triclinic VZnP2O7 [P-1] was studied in r2SCAN+U, where its mean Bader effective charge Q_B of Zn equals 1.45 e, its mean Bader effective charge Q_B of V equals 1.60 e, its mean Bader effective charge Q_B of P equals 3.89 e and its mean Bader effective charge Q_B of O equals -1.55 e.